Simulation summary

Within transition-state theory on optB88-vdW//r2SCAN+rVV10, the reaction O-[C4H12NSi]* + HfCp(NMe2)3 → O-Hf(C5H5)(NMe2)2* + [C4H12NSi]NMe2 (HfCp(NMe2)3 = (cyclopentadienyl)tris(dimethylamido)hafnium) at a full inhibitor layer of bis(dimethylamino)dimethylsilane (bound by SiMe2(NMe2)2 + H* → SiC4H12N* + C2H7N; 2.1 per nm²), less one molecule per cell, on amorphous SiO2 with 4.1 OH per nm² (1.45 nm² cell, gas at 10 Pa) (remark: not checked against measurements; one patch of a glass that a learned potential made; the reference layer relaxed to a lower form; the slab has a lower form; with estimated vibrations) is found to have a log10 of the rate constant from the adsorbed state in s⁻¹ at 250 °C of -8.7. The reaction O-H* + MoO2Cl2 → O-MoO2Cl* + HCl at a full inhibitor layer of 1,2-ethanedithiol (bound by ethanedithiol + OH* → C2H5S2* + H2O; 2.7 per nm²), less one molecule per cell, on amorphous Al$_{2}$O$_{3}$ surface bearing 7.2 OH groups per nm² (surface cell area 1.11 nm², p = 10 Pa) was studied in transition-state theory on optB88-vdW//r2SCAN+rVV10 (remark: not checked against measurements; one patch of a glass that a learned potential made; the slab has a lower form; with estimated vibrations), where its log10 of the rate constant from the adsorbed state in s⁻¹ at 400 °C equals 5.0. Within transition-state theory on rev-vdW-DF2//r2SCAN+rVV10, the reaction Ru(tmm)(CO)3 → Ru(tmm)(CO)2* + CO (Ru(tmm)(CO)3 = tricarbonyl(trimethylenemethane)ruthenium) at a full inhibitor layer of benzenethiol (bound by PhSH + NH2* → C6H5S* + NH3; 3.4 per nm²), less one molecule per cell, on amorphous Si$_{3}$N$_{4}$, surface groups: 4.3 NH$_{2}$/nm² + 4.3 NH/nm² (surface cell area 1.16 nm², p = 10 Pa) (remark: not checked against measurements; an unconfirmed saddle; its edge-sharing tetrahedra may be unusually reactive; one patch of a glass that a learned potential made; the slab has a lower form; with estimated vibrations) is found to have a log10 of the rate constant from the adsorbed state in s⁻¹ at 250 °C of -7.1. The reaction Hf(NEtMe)4 → HfC12H32N4(H)* (in which the surface's O-H bond parts, with what it took from the surface in brackets; Hf(NEtMe)4 = tetrakis(ethylmethylamido)hafnium) at a full inhibitor layer of trimethoxy(propyl)silane (bound by Si(nPr)(OMe)3 + H* → SiC5H13O2* + CH4O; 2.5 per nm²), less one molecule per cell, on amorphous HfO2 with 6.7 OH per nm² (1.19 nm² cell, gas at 10 Pa) was studied in transition-state theory on ωB97M-V//r2SCAN+rVV10 (remark: not checked against measurements; crowded by its periodic images; one patch of a glass that a learned potential made; with estimated vibrations), where its log10 of the rate constant from the adsorbed state in s⁻¹ at 250 °C equals 8.4.